Simulation summary

Al,Ta co-doped antipolar orthorhombic Pbca Hf$_{0.5}$Zr$_{0.5}$O$_2$ with 6.25% Al and 6.25% Ta on the cation sites (clamped to the polar phase's (001) plane at +2% biaxial strain, in its own lowest orientation, one quasi-random Hf14Zr14Al2Ta2O64 cell) was studied in r²SCAN+rVV10, where its average effective coordination number of Al equals 4.7, its mean interatomic distance from Al to its bonded neighbors equals 1.935 Å, its average effective coordination number of Hf equals 6.8, its mean interatomic distance from Hf to its bonded neighbors equals 2.146 Å, its average effective coordination number of Zr equals 6.7 and its mean interatomic distance from Zr to its bonded neighbors equals 2.157 Å.
WO$_3$ (amorphous) (over 3 cells of 108 atoms) was studied in PBE0-D3(BJ) on r²SCAN+rVV10 geometries (remark: a learned potential made the glass; its cells are open ones, with large voids), where its calculated median Γ-point band gap including tail states equals 4.42 eV.
Within r²SCAN, a pair made of a F interstitial and a Ge vacancy in germanium-I (net spin 2 μB at charge -1 and 1 μB at charge -2) (remark: the spin is unsure; a lower electronic state was found; from an extrapolated curve; such values missed their lab check) is found to have a structural relaxation energy of the q = -2 state from the atomic positions of the q = -1 state of 0.11 eV and a Huang–Rhys factor for lattice relaxation after the charge-state change -1 → -2, evaluated in charge state -2 of 12.
Sn at the Al position in platinum dialuminide (PtAl$_2$) in No. 225 was studied in r²SCAN, where its Bader charge on Sn equals 0.55 e, its magnetic moment on the Sn atom equals 0 μB, its relaxation volume ΔV$_{rel}$ equals 7.5 Å3, its minimum Sn-Pt distance equals 2.65 Å and its minimum Sn-Al distance equals 2.99 Å.